First-principles data

HISS gives a F_i center in bixbyite diindium trioxide (M_tot = 1 μ_B at q = 0, M_tot = 0 μ_B at q = -1) (remark: one vibration describes it poorly; the host also self-traps holes; from an extrapolated curve; such barriers missed their lab check, and real ones can be far lower) a height of the crossing point above the initial-state minimum in the configuration coordinate diagram, hole capture at q = -1 of 0.00 eV and a Marcus barrier for valence-band hole capture by the -1 charge state of 0.00 eV.
r²SCAN+rVV10 gives one Cl atom on free-standing monolayer 1H-MoS2 with O in place of one S of the upper face (where it lands from above) a z coordinate above the sheet's mid-plane of 3.87 Å, a Bader charge on Cl of -0.32 e, a local moment of Cl in the PAW sphere of 0.39 μ_B, a closest Cl···S contact distance between guest and sheet of 2.42 Å, a displacement of the most displaced sheet atom of 0.04 Å and a total spin magnetic moment of 1 μ_B.
RPBE on r²SCAN geometries predicts that vacancy-mediated migration of Y in trimolybdenum silicide (#223) (replacing molybdenum, with a molybdenum-site vacancy as its partner) (remark: not checked against measurements; activation energies built on it missed their lab check) has a migration energy along [010] of 4.22 eV, an upper bound on the migration barrier for three-dimensional diffusion of 4.30 eV and a highest transition-state energy among the impurity hops, referenced to the ground-state impurity–vacancy complex of 4.22 eV.
optB88-vdW//rev-vdW-DF2 predicts that the Langmuir–Hinshelwood step Ni(CH2CHCH2)2* + H* → Ni(CH2CHCH2)* + CH3CHCH2* on H-precovered (7.8 H per nm²), Si-terminated NiSi2(111) (periodic surface cell of 1.15 square nanometres) (remark: the same calculation in rev-vdW-DF2 missed its lab check on clean surfaces' barriers; the layer rearranges into a higher form than its reference, and a lower one may exist; the barrier may be too low, as DFT didn't follow the whole path; DFT didn't follow the whole path) has an activation energy Ea (reference: reactants adsorbed separately) of 0.36 eV.
rev-vdW-DF2 on r²SCAN+rVV10 geometries gives the reaction Ti-O + NH3 → Ti-NH2 + H-O of one molecule with one Ti-O bond in a-SrTiO3 (at one 1.92 Å bond picked as typical, with the attacked Ti bonded to 5 O, and the leaving O to 3 Ti and 2 Sr at angles of 84°, 92°, 102° and 114° to the bond) (remark: barely checked against measurements; a learned potential made the glass; other bonds change too; probably about 0.2 eV too low, to judge by coupled cluster on molecules; the search is unsure in glasses with a metal; includes the molecule's move from another atom, where it may react more easily; the attacked bond doesn't fully break) a barrier to reaction from the molecule's energetically most favourable state beside the bond of 1.13 eV.
r2SCAN gives an O vacancy near the interface of amorphous Al2O3 on amorphous SiO2 (0.9 Å into the amorphous SiO2 from interface 1, total charge 0, reaction: Si-Si + a free H atom → Si• + H-Si, or a bridge of H) (remark: one path at one site in one model; the start is hardly a minimum; the reactants have a lower arrangement; only H's modes are counted; not checked against measurements) a ΔZPE of the forward barrier for H of 0.000 eV, a zero-point vibrational energy (ZPVE) correction to the forward barrier height, deuterium case of 0.000 eV, a ZPVE correction to the reverse reaction barrier with H of -0.190 eV, a zero-point energy correction to the reverse barrier for deuterium of -0.134 eV, a ΔZPE of reaction for H of 0.190 eV and a zero-point energy correction to the reaction energy, with deuterium of 0.135 eV.
PBEsol predicts that Sn_6 adsorbed on 4H-SiC(0001) precovered with 1 ML of H (one atop each topmost Si) (adsorption only, no surface reaction) (remark: the same calculation in r2SCAN+rVV10 missed its lab check) has an E_upright/heaped − E_flat of -1.87 eV.
r²SCAN on r²SCAN+rVV10 geometries gives a surface Si atom (bonded to O and 2 C, and to Si of the adsorbate; 1.4 Å below the adsorbate-free surface's top heavy atom) beside reacted SiF2 (turned into CH3F2Si (with CH3 from the slab, on Si)) on silylated SiO2 (α-cristobalite, (101) face) with 2.4 –OSi(CH₃)₃ and 2.4 residual OH per nm² (adsorption density 0.61 nm⁻²) (remark: one of several forms of this termination; other products may be lower) a Bader effective charge of silicon in the ground state of 2.47 e and a Bader atomic charge q(Si) in the core-hole final state, hole charge counted of 1.34 e.